Relaxed structures from a DFT study of Be on Al's site next to Be on Al's site in AlN (P63mc)

They can include metastable forms and reference structures, such as a clean host or a free molecule. Learned potentials proposed many of the starting structures, and made any amorphous part.

A periodic cell (Al148Be2N150, charge -1, net moment 1 μB), relaxed in HSE06:
300
Lattice="15.5237 0 0 -7.7618 13.4439 0 0 0 14.9044" pbc="T T T"
Al -0.001 1.793 0.004
Al 3.105 1.797 0.005
Al 6.209 1.8 0.003
Al 9.312 1.797 0.005
Al 12.418 1.793 0.004
Al -1.553 4.482 0.004
Al 1.556 4.484 0.005
Al 4.661 4.496 0.012
Al 7.757 4.496 0.012
Al 10.862 4.484 0.005
Al -3.109 7.169 0.005
Al 0.003 7.169 0.005
Al 3.115 7.168 0.009
Al 6.209 7.175 0.001
Al 9.303 7.168 0.009
Al -4.666 9.856 0.005
Al -1.553 9.858 0.004
Al 1.56 9.856 0.005
Al 4.666 9.852 0.007
Al 7.752 9.852 0.007
Al -6.215 12.543 0.007
Al -3.107 12.548 0.003
Al 0.001 12.548 0.004
Al 3.109 12.543 0.007
Al 6.209 12.544 0.003
N -0.001 1.792 1.901
N 3.104 1.797 1.903
N 6.209 1.799 1.9
N 9.314 1.797 1.903
N 12.419 1.792 1.901
N -1.553 4.481 1.901
N 1.554 4.483 1.901
N 4.666 4.512 1.906
N 7.752 4.512 1.906
N 10.864 4.484 1.901
N -3.109 7.168 1.901
N 0.003 7.168 1.901
N 3.114 7.168 1.901
N 9.304 7.168 1.901
N 6.209 7.259 1.878
N 4.729 9.816 1.905
N 7.688 9.816 1.905
N -4.678 9.854 1.901
N -1.553 9.857 1.901
N 1.572 9.853 1.901
N -6.225 12.533 1.904
N -3.109 12.546 1.901
N 0.003 12.546 1.901
N 3.119 12.533 1.904
N 6.209 12.548 1.898
Be 6.209 8.948 2.086
Al 1.549 0.889 2.485
Al 4.657 0.9 2.487
Al 7.761 0.9 2.487
Al 10.869 0.89 2.485
Al 13.971 0.89 2.486
Al 0.003 3.587 2.487
Al 3.118 3.603 2.49
Al 6.209 3.602 2.491
Al 9.3 3.603 2.49
Al 12.414 3.587 2.487
Al -1.553 6.276 2.487
Al 1.568 6.279 2.491
Al 4.706 6.335 2.531
Al 7.712 6.335 2.531
Al 10.85 6.279 2.491
Al -3.116 8.962 2.484
Al 0.01 8.962 2.484
Al 3.153 8.956 2.482
Al 9.264 8.956 2.481
Al -4.667 11.645 2.486
Al 1.561 11.645 2.486
Al 4.683 11.607 2.482
Al 7.734 11.606 2.482
Al -1.553 11.651 2.486
N 1.552 0.893 4.383
N 4.657 0.894 4.384
N 7.761 0.894 4.384
N 10.866 0.893 4.383
N 13.971 0.89 4.385
N 0.002 3.585 4.385
N 3.113 3.591 4.385
N 6.209 3.579 4.383
N 9.305 3.591 4.385
N 12.416 3.585 4.385
N -1.553 6.275 4.385
N 1.565 6.278 4.387
N 4.71 6.299 4.411
N 7.707 6.299 4.411
N 10.853 6.278 4.387
N -3.105 8.962 4.382
N -0.001 8.962 4.382
N 3.1 8.962 4.378
N 9.318 8.962 4.378
N -4.658 11.649 4.384
N 1.552 11.649 4.384
N 4.661 11.631 4.383
N 7.756 11.631 4.383
N -1.553 11.651 4.384
N 6.209 8.848 4.664
Al 0 1.791 4.968
Al 3.107 1.799 4.966
Al 6.209 1.798 4.968
Al 9.31 1.799 4.966
Al 12.418 1.791 4.968
Al -1.553 4.482 4.968
Al 1.561 4.486 4.967
Al 4.676 4.519 4.961
Al 7.741 4.519 4.961
Al 10.856 4.486 4.967
Be 6.209 7.114 5.009
Al -3.115 7.168 4.967
Al 0.009 7.168 4.967
Al 3.154 7.165 4.964
Al 9.264 7.165 4.964
Al 4.641 9.836 4.976
Al 7.777 9.836 4.976
Al -4.661 9.853 4.964
Al -1.553 9.856 4.967
Al 1.555 9.853 4.964
Al -6.216 12.54 4.963
Al -3.107 12.547 4.968
Al 0.001 12.547 4.968
Al 3.11 12.54 4.963
Al 6.209 12.534 4.967
N 6.209 7.168 6.84
N -0.001 1.792 6.867
N 3.104 1.791 6.866
N 6.209 1.789 6.868
N 9.314 1.791 6.866
N 12.418 1.792 6.867
N -1.553 4.481 6.868
N 1.551 4.48 6.867
N 4.656 4.477 6.866
N 7.761 4.477 6.866
N 10.867 4.48 6.867
N -3.105 7.17 6.867
N -0.001 7.17 6.867
N 3.1 7.173 6.867
N 9.318 7.173 6.867
N -4.655 9.859 6.865
N -1.553 9.858 6.867
N 1.549 9.859 6.865
N 4.647 9.864 6.878
N 7.77 9.864 6.878
N -6.211 12.548 6.864
N -3.106 12.547 6.868
N 0 12.547 6.868
N 3.105 12.548 6.864
N 6.209 12.548 6.867
Al 1.553 0.896 7.45
Al 10.865 0.896 7.45
Al 3.109 3.588 7.446
Al 6.209 3.589 7.445
Al 9.309 3.588 7.446
Al 1.557 6.275 7.446
Al 4.675 6.284 7.413
Al 7.743 6.284 7.413
Al 10.861 6.275 7.447
Al 6.209 8.938 7.417
Al -4.659 11.65 7.45
Al 1.553 11.65 7.45
Al 4.657 0.897 7.451
Al 7.761 0.897 7.451
Al 13.971 0.896 7.451
Al 0.001 3.586 7.451
Al 12.417 3.586 7.451
Al -1.553 6.274 7.451
Al -3.106 8.962 7.451
Al 0 8.962 7.451
Al 3.102 8.958 7.451
Al 9.316 8.958 7.451
Al -1.553 11.651 7.452
Al 4.657 11.651 7.452
Al 7.761 11.651 7.452
N 3.102 3.584 9.348
N 6.209 3.583 9.347
N 9.315 3.584 9.348
N 1.55 6.273 9.348
N 4.655 6.273 9.334
N 7.763 6.273 9.334
N 10.868 6.273 9.348
N 3.1 8.963 9.35
N 6.209 8.965 9.335
N 9.317 8.963 9.35
N 1.552 0.896 9.351
N 4.656 0.896 9.351
N 7.762 0.896 9.352
N 10.866 0.896 9.351
N 13.971 0.897 9.351
N -0.001 3.585 9.351
N 12.419 3.585 9.351
N -1.553 6.274 9.351
N -3.105 8.963 9.351
N -0.001 8.963 9.351
N -4.658 11.652 9.35
N -1.553 11.651 9.352
N 1.552 11.652 9.35
N 4.656 11.656 9.351
N 7.762 11.656 9.351
Al 0 1.793 9.937
Al 3.104 1.794 9.936
Al 6.209 1.795 9.935
Al 9.313 1.794 9.936
Al 12.418 1.793 9.937
Al -1.553 4.482 9.937
Al 1.554 4.482 9.934
Al 4.657 4.486 9.923
Al 7.76 4.486 9.923
Al 10.864 4.482 9.934
Al -3.107 7.169 9.936
Al 0.001 7.169 9.936
Al 3.108 7.167 9.925
Al 6.209 7.169 9.91
Al 9.309 7.167 9.925
Al -4.659 9.858 9.937
Al -1.553 9.858 9.938
Al 1.553 9.858 9.937
Al 4.659 9.856 9.923
Al 7.758 9.856 9.923
Al -6.21 12.548 9.937
Al -3.106 12.548 9.937
Al 0 12.548 9.937
Al 3.104 12.548 9.937
Al 6.209 12.548 9.936
N 0 1.793 11.836
N 3.104 1.793 11.836
N 6.209 1.793 11.835
N 9.314 1.793 11.836
N 12.418 1.793 11.836
N -1.553 4.481 11.836
N 1.552 4.482 11.835
N 4.657 4.481 11.825
N 7.761 4.481 11.825
N 10.865 4.482 11.835
N -3.106 7.17 11.836
N 0 7.17 11.836
N 3.104 7.171 11.826
N 6.209 7.17 11.815
N 9.314 7.171 11.826
N -4.658 9.859 11.836
N -1.553 9.859 11.837
N 1.552 9.859 11.836
N 4.655 9.86 11.823
N 7.762 9.86 11.823
N -6.21 12.548 11.836
N -3.106 12.548 11.836
N 0 12.548 11.836
N 3.104 12.548 11.836
N 6.209 12.548 11.835
Al 1.553 0.896 12.424
Al 4.657 0.898 12.422
Al 7.761 0.898 12.423
Al 10.865 0.896 12.424
Al 13.971 0.896 12.423
Al 0.001 3.586 12.422
Al 3.108 3.589 12.422
Al 6.209 3.59 12.419
Al 9.309 3.589 12.422
Al 12.417 3.586 12.422
Al -1.553 6.275 12.423
Al 1.556 6.276 12.421
Al 4.66 6.276 12.41
Al 7.758 6.276 12.41
Al 10.862 6.276 12.421
Al -3.107 8.963 12.424
Al 0.001 8.963 12.424
Al 3.108 8.961 12.417
Al 6.209 8.961 12.404
Al 9.309 8.961 12.417
Al 4.657 11.647 12.419
Al 7.761 11.647 12.419
Al -4.659 11.651 12.423
Al -1.553 11.652 12.423
Al 1.553 11.651 12.424
N 1.553 0.895 14.323
N 4.657 0.897 14.321
N 7.761 0.897 14.321
N 10.865 0.895 14.323
N 13.971 0.896 14.32
N 0.001 3.586 14.321
N 3.109 3.589 14.321
N 6.209 3.59 14.318
N 9.309 3.589 14.321
N 12.417 3.586 14.321
N -1.553 6.275 14.321
N 1.555 6.276 14.319
N 4.659 6.276 14.304
N 7.759 6.276 14.304
N 10.862 6.276 14.319
N -3.107 8.963 14.322
N 0.001 8.963 14.322
N 3.109 8.962 14.316
N 6.209 8.964 14.293
N 9.309 8.962 14.316
N 4.657 11.648 14.317
N 7.76 11.648 14.317
N -4.659 11.651 14.321
N -1.553 11.652 14.321
N 1.553 11.651 14.321

A periodic cell (Al148Be2N150, charge -2), relaxed in HSE06:
300
Lattice="15.5237 0 0 -7.7618 13.4439 0 0 0 14.9044" pbc="T T T"
Be 6.18 1.741 0.031
Al 0.016 1.788 0.002
Al 9.263 1.787 -0.001
Al 12.411 1.791 0.002
Al -1.551 4.481 0.003
Al 1.564 4.469 0.002
Al 10.859 4.479 0.002
Al -3.107 7.178 0.002
Al -0.003 7.178 0.002
Al 3.107 7.164 0.002
Al 6.209 7.16 0
Al 9.313 7.171 0.001
Al -1.574 9.906 -0.001
Al 1.537 9.874 0.001
Al 4.654 9.86 0.002
Al 7.771 9.864 0
Al 6.216 12.549 0.002
Be -3.075 12.599 0.031
Al 3.084 12.553 0.001
N -0.002 1.794 1.902
N 3.098 1.796 1.901
N 6.215 1.795 1.857
N 9.32 1.797 1.902
N 12.419 1.793 1.902
N -1.552 4.481 1.902
N 1.55 4.483 1.902
N 4.653 4.485 1.901
N 7.765 4.485 1.901
N 10.869 4.483 1.902
N -3.105 7.168 1.902
N 0 7.169 1.902
N 3.104 7.171 1.901
N 6.208 7.172 1.9
N 9.313 7.171 1.901
N -4.658 9.854 1.901
N -1.553 9.852 1.902
N 1.552 9.859 1.901
N 4.656 9.859 1.901
N 7.76 9.859 1.9
N -6.215 12.549 1.901
N -3.104 12.542 1.857
N 0.002 12.547 1.902
N 3.105 12.548 1.901
N 6.208 12.548 1.901
Al 4.685 0.88 2.39
Al 7.734 0.909 2.437
Al 6.208 3.551 2.438
Al -4.628 11.67 2.438
Al -1.578 11.669 2.437
Al 1.563 0.896 2.473
Al 10.859 0.898 2.479
Al 13.973 0.897 2.483
Al 0.003 3.583 2.483
Al 3.11 3.576 2.473
Al 9.309 3.583 2.478
Al 12.417 3.585 2.484
Al -1.553 6.275 2.484
Al 1.552 6.272 2.483
Al 4.658 6.266 2.479
Al 7.761 6.267 2.478
Al 10.865 6.275 2.483
Al -3.106 8.969 2.478
Al -0.006 8.968 2.479
Al 3.101 8.964 2.482
Al 6.21 8.962 2.482
Al 9.319 8.967 2.478
Al 1.54 11.659 2.474
Al 4.654 11.654 2.482
Al 7.769 11.655 2.479
N 4.657 0.896 4.348
N 1.548 0.897 4.378
N 7.765 0.898 4.364
N 10.869 0.896 4.382
N 13.971 0.897 4.385
N -0.001 3.586 4.385
N 3.102 3.588 4.378
N 6.209 3.588 4.364
N 9.316 3.587 4.381
N 12.419 3.585 4.385
N -1.553 6.273 4.385
N 1.552 6.274 4.385
N 4.656 6.277 4.382
N 7.761 6.276 4.382
N 10.866 6.274 4.385
N -3.106 8.96 4.381
N 0.001 8.961 4.382
N 3.104 8.963 4.384
N 6.208 8.963 4.384
N 9.312 8.962 4.382
N -4.66 11.65 4.364
N -1.552 11.648 4.364
N 1.555 11.65 4.379
N 4.657 11.651 4.384
N 7.759 11.651 4.382
Al 3.116 1.786 4.94
Al 6.204 1.789 4.928
Al -3.104 12.554 4.928
Al -0.007 12.552 4.941
Al 0.004 1.791 4.966
Al 9.306 1.79 4.954
Al 12.417 1.791 4.968
Al -1.552 4.481 4.969
Al 1.556 4.479 4.966
Al 4.661 4.476 4.952
Al 7.755 4.477 4.954
Al 10.863 4.481 4.967
Al -3.106 7.173 4.967
Al 0 7.172 4.968
Al 3.105 7.169 4.967
Al 6.209 7.169 4.965
Al 9.312 7.171 4.966
Al -4.657 9.867 4.954
Al -1.554 9.867 4.954
Al 1.55 9.862 4.965
Al 4.656 9.859 4.968
Al 7.763 9.86 4.965
Al -6.203 12.547 4.952
Al 3.101 12.548 4.965
Al 6.21 12.547 4.967
N 3.104 1.793 6.848
N 6.209 1.793 6.841
N -3.105 12.548 6.841
N 0 12.548 6.849
N 0 1.792 6.867
N 9.314 1.793 6.858
N 12.419 1.792 6.868
N -1.553 4.481 6.869
N 1.553 4.481 6.867
N 4.656 4.482 6.857
N 7.761 4.482 6.858
N 10.866 4.482 6.868
N -3.105 7.17 6.868
N 0 7.17 6.868
N 3.104 7.171 6.868
N 6.209 7.17 6.867
N 9.313 7.171 6.867
N -4.658 9.859 6.858
N -1.553 9.859 6.858
N 1.552 9.86 6.867
N 4.656 9.859 6.869
N 7.761 9.859 6.867
N -6.21 12.548 6.857
N 3.104 12.548 6.866
N 6.209 12.548 6.868
Al 1.56 0.896 7.448
Al 4.659 0.895 7.431
Al 7.755 0.896 7.438
Al 3.109 3.578 7.448
Al 6.208 3.578 7.441
Al 9.309 3.583 7.449
Al -3.105 8.968 7.449
Al -4.652 11.656 7.441
Al -1.555 11.657 7.438
Al 10.861 0.898 7.452
Al 13.972 0.897 7.455
Al 0.002 3.584 7.454
Al 12.417 3.585 7.455
Al -1.553 6.275 7.455
Al 1.553 6.273 7.455
Al 4.657 6.269 7.452
Al 7.761 6.27 7.452
Al 10.865 6.275 7.454
Al -0.004 8.967 7.452
Al 3.102 8.963 7.455
Al 6.21 8.962 7.454
Al 9.317 8.965 7.452
Al 1.544 11.656 7.45
Al 4.655 11.653 7.455
Al 7.766 11.654 7.452
N 1.558 0.897 9.348
N 4.658 0.896 9.324
N 7.758 0.896 9.335
N 3.107 3.58 9.348
N 6.209 3.582 9.337
N 9.311 3.584 9.349
N -3.105 8.966 9.348
N -4.655 11.654 9.337
N -1.554 11.655 9.335
N 1.547 11.655 9.35
N 10.863 0.898 9.351
N 13.972 0.897 9.353
N 0.001 3.585 9.352
N 12.418 3.585 9.353
N -1.553 6.275 9.353
N 1.552 6.273 9.353
N 4.657 6.271 9.351
N 7.761 6.271 9.351
N 10.866 6.274 9.352
N -0.003 8.965 9.351
N 3.103 8.963 9.354
N 6.209 8.963 9.353
N 9.316 8.964 9.351
N 4.655 11.653 9.354
N 7.764 11.653 9.351
Al 0.007 1.789 9.941
Al 6.203 1.786 9.943
Al 9.301 1.788 9.945
Al 12.416 1.791 9.942
Al -1.552 4.481 9.941
Al 1.559 4.476 9.941
Al 4.662 4.472 9.946
Al 7.753 4.473 9.946
Al 10.861 4.48 9.94
Al -3.106 7.176 9.94
Al 0 7.174 9.942
Al 3.106 7.168 9.942
Al 6.209 7.167 9.942
Al 9.312 7.171 9.942
Al -4.655 9.87 9.946
Al -1.556 9.872 9.945
Al 1.548 9.864 9.943
Al 4.656 9.86 9.942
Al 7.764 9.861 9.942
Al -6.199 12.548 9.945
Al 3.097 12.549 9.943
Al 6.212 12.547 9.942
Al -3.103 12.556 9.943
Al 3.121 1.783 9.953
Al -0.012 12.555 9.95
N 0.004 1.79 11.837
N 3.122 1.782 11.845
N 6.203 1.787 11.818
N 9.304 1.791 11.838
N 12.416 1.791 11.839
N -1.552 4.481 11.838
N 1.556 4.478 11.837
N 4.661 4.475 11.838
N 7.754 4.474 11.839
N 10.864 4.481 11.836
N -3.106 7.172 11.836
N 0 7.173 11.839
N 3.106 7.17 11.839
N 6.208 7.169 11.838
N 9.311 7.172 11.839
N -4.655 9.869 11.839
N -1.556 9.869 11.838
N 1.549 9.863 11.839
N 4.656 9.859 11.839
N 7.762 9.86 11.838
N -6.202 12.547 11.838
N 3.099 12.548 11.839
N 6.211 12.547 11.839
N -3.103 12.556 11.818
N -0.013 12.555 11.841
Al 1.571 0.895 12.435
Al 10.852 0.899 12.43
Al 13.974 0.897 12.427
Al 0.005 3.582 12.426
Al 3.115 3.569 12.435
Al 9.305 3.58 12.429
Al 12.416 3.585 12.425
Al -1.554 6.277 12.426
Al 1.553 6.271 12.427
Al 4.659 6.26 12.431
Al 7.759 6.263 12.431
Al 10.865 6.275 12.426
Al -3.105 8.973 12.429
Al -0.01 8.974 12.43
Al 3.1 8.965 12.427
Al 6.211 8.962 12.427
Al 9.322 8.971 12.431
Al 1.531 11.664 12.436
Al 4.653 11.655 12.427
Al 7.774 11.656 12.431
Al 4.689 0.878 12.526
Al 7.73 0.908 12.476
Al 6.205 3.547 12.474
Al -4.627 11.674 12.474
Al -1.579 11.673 12.476
N 1.562 0.902 14.324
N 7.718 0.926 14.345
N 10.856 0.903 14.324
N 13.971 0.9 14.323
N 6.206 3.534 14.343
N -0.001 3.586 14.322
N 3.104 3.574 14.324
N 9.318 3.588 14.321
N 12.419 3.587 14.322
N -1.554 6.273 14.322
N 1.549 6.272 14.323
N 4.656 6.264 14.325
N 7.762 6.265 14.325
N 10.868 6.273 14.322
N -3.105 8.958 14.321
N -0.011 8.968 14.324
N 3.099 8.964 14.324
N 6.21 8.962 14.324
N 9.322 8.967 14.325
N -4.614 11.68 14.343
N -1.6 11.674 14.345
N 1.531 11.664 14.328
N 4.652 11.656 14.324
N 7.77 11.657 14.325
N 4.72 0.86 14.386
Al 3.18 1.749 14.902
Al 4.681 4.436 14.902
Al 7.732 4.439 14.902
Al -4.636 9.906 14.902
Al -6.158 12.55 14.902
Al -0.074 12.59 14.902

A periodic cell (Al148Be2N150, charge -1, net moment 1 μB), relaxed in DD-r2SCAN (23.6% exact exchange):
300
Lattice="15.468 0 0 -7.734 13.3956 0 0 0 14.8518" pbc="T T T"
Al -0.001 1.786 0.003
Al 3.094 1.79 0.004
Al 6.186 1.793 0.002
Al 9.279 1.79 0.004
Al 12.374 1.786 0.003
Al -1.547 4.466 0.002
Al 1.55 4.468 0.003
Al 4.644 4.479 0.01
Al 7.729 4.479 0.01
Al 10.823 4.468 0.003
Al -3.098 7.143 0.003
Al 0.003 7.143 0.003
Al 3.103 7.142 0.007
Al 6.186 7.148 -0.001
Al 9.27 7.142 0.007
Al -4.649 9.82 0.003
Al -1.547 9.822 0.002
Al 1.554 9.82 0.003
Al 4.648 9.816 0.004
Al 7.725 9.816 0.004
Al -6.192 12.498 0.005
Al -3.096 12.503 0.002
Al 0.001 12.503 0.002
Al 3.097 12.498 0.005
Al 6.186 12.499 0.002
N -0.002 1.786 1.893
N 3.092 1.79 1.894
N 6.186 1.792 1.891
N 9.281 1.79 1.894
N 12.375 1.786 1.893
N -1.547 4.465 1.893
N 1.548 4.467 1.892
N 4.649 4.494 1.897
N 7.724 4.494 1.897
N 10.825 4.467 1.892
N -3.098 7.142 1.893
N 0.003 7.142 1.893
N 3.102 7.142 1.892
N 9.271 7.142 1.892
N 6.186 7.229 1.869
N -4.66 9.818 1.892
N -1.547 9.821 1.893
N 1.565 9.818 1.892
N 4.709 9.783 1.895
N 7.664 9.783 1.895
N -6.203 12.488 1.896
N -3.098 12.501 1.893
N 0.003 12.501 1.893
N 3.108 12.488 1.896
N 6.186 12.502 1.889
Be 6.186 8.915 2.075
Al 1.544 0.886 2.475
Al 4.64 0.896 2.476
Al 7.733 0.896 2.476
Al 10.829 0.886 2.475
Al 13.92 0.886 2.476
Al 0.003 3.573 2.477
Al 3.107 3.589 2.479
Al 6.186 3.589 2.481
Al 9.266 3.589 2.479
Al 12.37 3.573 2.477
Al -1.547 6.253 2.477
Al 1.562 6.256 2.481
Al 4.688 6.311 2.52
Al 7.685 6.311 2.52
Al 10.811 6.256 2.481
Al -3.105 8.929 2.474
Al 0.01 8.929 2.474
Al 3.141 8.923 2.472
Al 9.232 8.923 2.472
Al -4.65 11.603 2.475
Al -1.547 11.608 2.476
Al 1.555 11.603 2.475
Al 4.666 11.565 2.472
Al 7.707 11.565 2.472
N 1.546 0.89 4.366
N 4.64 0.891 4.367
N 7.733 0.891 4.367
N 10.827 0.89 4.366
N 13.92 0.886 4.368
N 0.001 3.572 4.368
N 3.101 3.577 4.368
N 6.186 3.566 4.367
N 9.272 3.577 4.368
N 12.372 3.572 4.368
N -1.547 6.252 4.368
N 1.558 6.255 4.37
N 4.689 6.274 4.393
N 7.684 6.274 4.393
N 10.815 6.255 4.37
N -3.093 8.93 4.365
N -0.001 8.93 4.365
N 3.088 8.93 4.361
N 9.285 8.93 4.361
N -4.641 11.607 4.367
N -1.547 11.608 4.367
N 1.546 11.607 4.367
N 4.644 11.591 4.366
N 7.729 11.591 4.366
N 6.186 8.824 4.64
Al 0 1.784 4.949
Al 3.096 1.792 4.947
Al 6.186 1.791 4.949
Al 9.277 1.792 4.947
Al 12.373 1.784 4.949
Al -1.547 4.466 4.95
Al 1.556 4.47 4.948
Al 4.659 4.502 4.943
Al 7.714 4.502 4.943
Al 10.817 4.47 4.948
Al -3.103 7.142 4.948
Al 0.008 7.142 4.948
Al 3.142 7.139 4.946
Al 9.231 7.139 4.946
Al -4.643 9.817 4.946
Al -1.547 9.821 4.948
Al 1.548 9.817 4.946
Al -6.193 12.496 4.945
Al -3.096 12.502 4.949
Al 0.001 12.502 4.949
Al 3.098 12.496 4.945
Al 6.186 12.489 4.949
Be 6.186 7.085 4.993
Al 4.621 9.803 4.957
Al 7.752 9.803 4.957
N -0.001 1.785 6.841
N 3.092 1.785 6.84
N 6.186 1.782 6.842
N 9.281 1.785 6.84
N 12.374 1.785 6.841
N -1.547 4.464 6.842
N 1.545 4.464 6.841
N 4.639 4.46 6.841
N 7.734 4.46 6.841
N 10.828 4.464 6.841
N -3.094 7.144 6.841
N -0.001 7.144 6.841
N 3.089 7.146 6.842
N 6.186 7.141 6.818
N 9.284 7.146 6.842
N -4.639 9.823 6.84
N -1.547 9.823 6.841
N 1.544 9.823 6.84
N -6.189 12.503 6.839
N -3.094 12.501 6.842
N 0 12.501 6.842
N 3.094 12.503 6.839
N 6.186 12.503 6.841
N 4.631 9.828 6.851
N 7.742 9.828 6.851
Al 1.547 0.892 7.422
Al 4.64 0.894 7.423
Al 7.733 0.894 7.423
Al 10.826 0.892 7.422
Al 13.92 0.892 7.423
Al 0.001 3.573 7.424
Al 3.098 3.575 7.419
Al 6.186 3.575 7.418
Al 9.275 3.575 7.419
Al 12.372 3.573 7.424
Al -1.547 6.251 7.423
Al 1.551 6.252 7.419
Al 4.658 6.261 7.387
Al 7.715 6.261 7.387
Al 10.822 6.252 7.419
Al -3.095 8.929 7.423
Al 0 8.929 7.423
Al 3.091 8.925 7.424
Al 6.186 8.904 7.392
Al 9.282 8.925 7.424
Al -4.643 11.608 7.422
Al -1.547 11.609 7.424
Al 1.548 11.608 7.422
Al 4.64 11.608 7.424
Al 7.733 11.608 7.424
N 1.546 0.893 9.316
N 4.639 0.892 9.317
N 7.734 0.892 9.317
N 10.827 0.893 9.316
N 13.92 0.894 9.317
N -0.001 3.571 9.317
N 3.091 3.57 9.314
N 6.186 3.569 9.313
N 9.282 3.57 9.314
N 12.374 3.571 9.317
N 1.544 6.25 9.314
N 4.638 6.25 9.301
N 7.735 6.25 9.301
N 10.829 6.25 9.314
N -1.547 6.251 9.317
N -3.094 8.93 9.317
N -0.001 8.93 9.317
N 3.089 8.931 9.315
N 6.187 8.932 9.303
N 9.284 8.931 9.315
N -4.641 11.609 9.316
N -1.547 11.609 9.317
N 1.546 11.609 9.316
N 4.639 11.613 9.316
N 7.734 11.613 9.316
Al 0 1.786 9.9
Al 3.093 1.788 9.9
Al 6.186 1.788 9.899
Al 9.28 1.788 9.9
Al 12.373 1.786 9.9
Al -1.547 4.465 9.9
Al 1.548 4.465 9.898
Al 4.641 4.469 9.888
Al 7.732 4.469 9.888
Al 10.825 4.465 9.898
Al -3.096 7.143 9.899
Al 0.001 7.143 9.899
Al 3.097 7.141 9.889
Al 6.186 7.143 9.875
Al 9.276 7.141 9.889
Al -4.642 9.822 9.9
Al -1.547 9.822 9.901
Al 1.547 9.822 9.9
Al 4.643 9.821 9.887
Al 7.73 9.821 9.887
Al -6.188 12.502 9.9
Al -3.095 12.503 9.9
Al 0 12.503 9.9
Al 3.093 12.502 9.9
Al 6.186 12.502 9.9
N 0 1.786 11.793
N 3.093 1.786 11.793
N 6.186 1.786 11.792
N 9.28 1.786 11.793
N 12.373 1.786 11.793
N -1.547 4.465 11.793
N 1.547 4.465 11.791
N 4.64 4.465 11.783
N 7.733 4.465 11.783
N 10.826 4.465 11.791
N -3.094 7.144 11.792
N 0 7.144 11.792
N 3.093 7.144 11.783
N 6.186 7.144 11.772
N 9.28 7.144 11.783
N -4.641 9.824 11.792
N -1.547 9.823 11.794
N 1.546 9.824 11.792
N 4.639 9.824 11.78
N 7.734 9.824 11.78
N -6.188 12.503 11.792
N -3.094 12.502 11.793
N 0 12.502 11.793
N 3.093 12.503 11.792
N 6.187 12.503 11.792
Al 1.547 0.893 12.379
Al 4.64 0.894 12.377
Al 7.733 0.894 12.377
Al 10.826 0.893 12.379
Al 13.92 0.892 12.377
Al 0.001 3.573 12.377
Al 3.097 3.575 12.377
Al 6.186 3.577 12.374
Al 9.276 3.575 12.377
Al 12.372 3.573 12.377
Al -1.547 6.252 12.377
Al 1.55 6.253 12.375
Al 4.643 6.253 12.365
Al 7.73 6.253 12.365
Al 10.823 6.253 12.375
Al -3.096 8.93 12.378
Al 0.001 8.93 12.378
Al 3.097 8.929 12.372
Al 6.186 8.928 12.36
Al 9.276 8.929 12.372
Al -4.642 11.609 12.378
Al -1.547 11.609 12.378
Al 1.547 11.609 12.378
Al 4.64 11.605 12.374
Al 7.733 11.605 12.374
N 6.186 8.932 14.242
N 1.547 0.892 14.271
N 4.64 0.894 14.269
N 7.733 0.894 14.269
N 10.826 0.892 14.271
N 13.92 0.893 14.268
N 0.001 3.573 14.269
N 3.097 3.575 14.269
N 6.186 3.576 14.266
N 9.276 3.575 14.269
N 12.372 3.573 14.269
N -1.547 6.252 14.269
N 1.55 6.253 14.267
N 4.642 6.253 14.252
N 7.731 6.253 14.252
N 10.823 6.253 14.267
N -3.096 8.931 14.27
N 0.001 8.931 14.27
N 3.097 8.929 14.264
N 9.276 8.929 14.264
N -4.642 11.609 14.269
N -1.547 11.61 14.269
N 1.547 11.609 14.269
N 4.64 11.606 14.265
N 7.733 11.606 14.265
